At the HSE level, rhombohedral MgRh5 (R32, no. 155) (under 12 GPa pressure) shows a lowest optical phonon at the zone centre (negative if imaginary) of 85.47 cm⁻¹.

According to vdW-DF-cx, tetragonal ZrW2Si2 (P4/mbm, no. 127) (lattice fixed to that of ZrTa2Si2) has a density of states within about 0.2 eV of the Fermi level of 0.659 states/eV per atom.

According to r²SCAN, rhombohedral V4Mo (R-3m, no. 166) (under 8 GPa pressure) has a change in volume of -3.564 %.

According to MACE-MPA-0 (machine-learned potential), hexagonal RuNi2Cu (P-6m2, no. 187) has an elastic constant C44 of 68.75 GPa, a Poisson's ratio (Hill average) of 0.308, a longitudinal speed of sound in a polycrystal of 5.488 km/s, a transverse speed of sound in a polycrystal of 2.891 km/s and an elastic Debye temperature of 420.0 K.

According to GGA-PBEsol, AgAuIn4 (P4/mmm) (on the lattice of NiAuIn4) has a resistivity times mean free path, ρλ (along c) of 9.951 10⁻¹⁶ Ω m².

At the MS2 level, orthorhombic V2CuGa (Pmmm, no. 47) shows a density of states within about 0.2 eV of the Fermi level of 0.875 states/eV per atom and a mean Fermi velocity of 3.055 10⁵ m/s.

According to GGA-PBEsol, Rb2NaAsBr2Cl4 (I4/mmm) (remark: doubtful) has a hole mass (harmonic mean over directions) of 2.444 m_e.

According to GGA-PBEsol, orthorhombic PbSnSe2 (Pmmn, no. 59) has a volume of 27 Å³/atom.

At the r²SCAN level, ScAlPAs (Cm) shows an energy of formation of -0.9 eV/atom.

According to PBEsol+SOC, tetragonal GeSi3 (P-4m2, no. 115) (under +1.5% shear between [100] and [001]) has a theoretical smallest direct gap of 0.459 eV.

According to MACE-MPA-0 (machine-learned potential), tetragonal YRu2AlSi (I4mm, no. 107) has a volume of 18 Å³/atom.

At the rVV10 level, monoclinic BiIn2SbTe6 (Cm, no. 8) shows an energy of formation of -0.2 eV/atom.

At the GGA-PBEsol level, orthorhombic Ca2AlSi (Amm2, no. 38) shows a phonon-limited resistivity at 300 K of 37 μΩ cm.

According to HSE, tetragonal VIr2Rh (P4/mmm, no. 123) ((110)-plane biaxial strain: +2%) has a lowest optical phonon at the zone centre (negative if imaginary) of 39.88 cm⁻¹.

According to HSE, orthorhombic PbSn2S2Se (Cmc21, no. 36) has a lowest optical phonon at the zone centre (negative if imaginary) of 36.01 cm⁻¹.

At the PBEsol+DMFT level, CV2 (P-3m1) (+5.4% shear strain between [0001] and [1-100]) shows a largest lasting moment of a d shell in the paramagnet of 0.073 μB, a largest instantaneous moment of a d shell of 1.771 μB and a mass enhancement of the quasiparticles of 1.199.

At the GGA-PBEsol level, trigonal Ga2Al4P3Sb3 (P3m1, no. 156) (lattice fixed to that of Ga2Al4P3As3) shows a density of states within about 0.4 eV of the Fermi level of 0.090 states/eV per atom.

At the GGA-PBEsol level, cubic TiAg3S4 (P-43m, no. 215) shows a density of states within about 0.2 eV of the Fermi level of 0.620 states/eV per atom, a shear modulus (Hill average) of 10.74 GPa, a Young's modulus (Hill average) of 28.85 GPa, an elastic constant C11 of 59.84 GPa, an elastic constant C12 of 15.92 GPa and an elastic constant C44 of 6.36 GPa.

At the HSE level, trigonal PtTe2 (platinum ditelluride) (P-3m1, no. 164) ((0001)-plane biaxial strain: -0.8%) shows a density of states within about 0.2 eV of the Fermi level of 0.310 states/eV per atom, a mean Fermi velocity of 5.341 10⁵ m/s, an energy relative to the unstrained cell of 1.774 meV/atom and a mean in-plane stress, positive in tension of -1.392 GPa.

According to GGA-PBEsol, KIrSe2 (R3m) has a mean electron mass of 0.33 m_e.

According to GGA-PBEsol, antiperovskite Y3AlC has a volume of 23 Å³/atom.

At the r²SCAN level, trigonal RbCdBiF6 (P312, no. 149) (remark: doubtful) shows a hole mass (harmonic mean over directions) of 6.586 m_e.

According to PET-OMat-S (machine-learned potential), trigonal InAl2N3 (P-3m1, no. 164) (uniaxially strained by +3% along [1-100]) has a mean lattice thermal conductivity at 300 K of 6.188 W/(m K), a lattice thermal conductivity across the c axis at 300 K of 6.418 W/(m K), a lattice thermal conductivity along the c axis at 300 K of 5.726 W/(m K) and a mean lattice thermal conductivity at 300 K with a single isotope of each element of 6.190 W/(m K).

In experiments on BaCO3 (Pnma), the formation enthalpy is -2.521 eV/atom (298 K). At the GGA-PBEsol level, monoclinic BaCO3 (barium carbonate) (C2/m, no. 12) shows an energy of formation of -2.3 eV/atom.

According to HSE, trigonal Hf3Pt2 (P-3m1, no. 164) has a theoretical band gap of 0.0 eV.

At the GAM level, Ga3AlAs3Sb (R3m) (+1.2% shear strain between [0001] and [1-100]) shows a lowest optical phonon at the zone centre (negative if imaginary) of 42.45 cm⁻¹.

At the mTASK level, monoclinic Ba2Ca2IBr7 (Cm, no. 8) (lattice fixed to that of Sr2Ca2IBr7) shows a theoretical band gap of 6.1 eV.

According to HISS, monoclinic GaSnSe (C2/m, no. 12) has a density of states within about 0.4 eV of the Fermi level of 0.182 states/eV per atom.

According to HSE, tetragonal Pt2Pd3 (I4/mmm, no. 139) ((110)-plane biaxial strain: +1.5%) has a density of states within about 0.2 eV of the Fermi level of 1.298 states/eV per atom, an energy relative to the unstrained cell of 1.616 meV/atom and a mean in-plane stress, positive in tension of 0.521 GPa.

According to r²SCAN, tetragonal Ga3BP4 (P-4m2, no. 115) has an energy of formation of -0.3 eV/atom.

At the HSE level, rhombohedral AuIrTe2 (R-3m, no. 166) shows a theoretical smallest direct gap of 2.021 eV.

According to r2SCAN+rVV10, monoclinic K2NaInI4 (P2/m, no. 10) (uniaxially strained by +0.75% along [010]) has a theoretical smallest direct gap of 3.126 eV.